LAK on r²SCAN geometries gives cubic BN (F-43m) doped with Be on 3.12% of the B sites (2.7×10²¹ cm⁻³) (periodic charge-neutral doping, pristine r2SCAN lattice constants, SOC not included) (remark: not checked against measurements) a Fermi level below the valence band edge (undoped host with as many holes in rigid bands) of 0.327 eV and a density of states at the Fermi level (undoped host with as many holes in rigid bands) of 1.2e+22 per eV per cm³.
DFT (r2SCAN) gives GaSb (F-43m) with Si replacing 3.12% of the Sb atoms (5.5×10²⁰ cm⁻³) (regular array of uncharged dopant atoms, r2SCAN+rVV10-optimized cell of the undoped host, spin-orbit effects omitted) (remark: not checked against measurements) a Fermi level below the valence band edge (undoped host with as many holes in jellium) of 0.253 eV.
DFT (r2SCAN) gives AlSb (F-43m) with Zn replacing 1.56% of the Al atoms (2.7×10²⁰ cm⁻³) (regular array of uncharged dopant atoms, r2SCAN+rVV10-optimized cell of the undoped host, spin-orbit effects omitted) (remark: not checked against measurements) a Fermi level below the valence band edge (undoped host with as many holes in rigid bands) of 0.110 eV and a density of states at the Fermi level (undoped host with as many holes in rigid bands) of 3.7e+21 per eV per cm³.
LAK on r²SCAN geometries gives SiGe (F-43m) at 6.25% Be occupancy of the Ge site (1.5×10²¹ Be atoms per cm³) (ordered alloy, neutral dopants in a periodic supercell, undoped r2SCAN lattice parameters, without SOC) (remark: not checked against measurements; the Fermi level is uncertain) a Fermi level below the valence band edge of 0.686 eV and a Fermi level below the conduction band edge of 1.667 eV.
TASK on r²SCAN geometries gives InSb (F-43m) with Cd replacing 1.56% of the In atoms (2.3×10²⁰ cm⁻³) (regular array of uncharged dopant atoms, r2SCAN+rVV10-optimized cell of the undoped host, spin-orbit effects omitted) (remark: not checked against measurements) a Fermi level below the valence band edge of 0.132 eV and a Fermi level below the conduction band edge of 0.531 eV.
TASK on r²SCAN geometries predicts that P-4m2 GaAlAs2 doped with 1.4×10²¹ cm⁻³ Cd (12.5% of the Al sites) (ordered alloy, neutral dopants in a periodic supercell, undoped r2SCAN lattice parameters, without SOC) (remark: not checked against measurements) has a Fermi level below the valence band edge (undoped host with as many holes in jellium) of 0.294 eV.
TASK on r²SCAN geometries predicts that InSb (F-43m) with Be replacing 6.25% of the In atoms (9.0×10²⁰ cm⁻³) (regular array of uncharged dopant atoms, r2SCAN+rVV10-optimized cell of the undoped host, spin-orbit effects omitted) (remark: not checked against measurements) has a Fermi level below the valence band edge of 0.313 eV and a Fermi level below the conduction band edge of 0.781 eV.
LAK on r²SCAN geometries gives InSb (F-43m) with Si replacing 1.56% of the Sb atoms (2.3×10²⁰ cm⁻³) (regular array of uncharged dopant atoms, r2SCAN+rVV10-optimized cell of the undoped host, spin-orbit effects omitted) (remark: not checked against measurements) a Fermi level below the valence band edge of 0.125 eV and a Fermi level below the conduction band edge of 0.468 eV.
LAK on r²SCAN geometries gives beryllium-doped Si3Ge (P-4m2) containing 7.5×10²⁰ cm⁻³ of substitutional Be_Si (2.08% of that sublattice) (chemically ordered alloy, supercell of neutral dopants, mm2 dopant site with 2 Si and 2 Ge nearest neighbors, lattice constants from undoped r2SCAN, SOC not included) (remark: not checked against measurements; another form is close in energy, and other methods may prefer it) a Fermi level below the valence band edge (undoped host with as many holes in jellium) of 0.419 eV.
TASK on r²SCAN geometries predicts that AlSb (F-43m) at 6.25% Mg occupancy of the Al site (1.1×10²¹ Mg atoms per cm³) (regular array of uncharged dopant atoms, r2SCAN+rVV10-optimized cell of the undoped host, spin-orbit effects omitted) (remark: not checked against measurements) has a Fermi level below the valence band edge of 0.247 eV and a Fermi level below the conduction band edge of 2.313 eV.
HSE06 on r²SCAN geometries predicts that InAs (F-43m) with Ca on 3.12% of the In sites (5.6×10²⁰ cm⁻³) (periodic array of neutral dopants, at the undoped r2SCAN+rVV10 lattice, no spin-orbit coupling) (remark: not checked against measurements) has a Fermi level below the valence band edge (undoped host with as many holes in jellium) of 0.193 eV.
TASK on r²SCAN geometries gives zinc-doped Si3Ge (P-4m2) containing 7.5×10²⁰ cm⁻³ of substitutional Zn_Si (2.08% of that sublattice) (chemically ordered alloy, supercell of neutral dopants, mm2 dopant site with 2 Si and 2 Ge nearest neighbors, lattice constants from undoped r2SCAN, SOC not included) (remark: not checked against measurements; another form is close in energy, and other methods may prefer it) a Fermi level below the valence band edge (undoped host with as many holes in jellium) of 0.476 eV.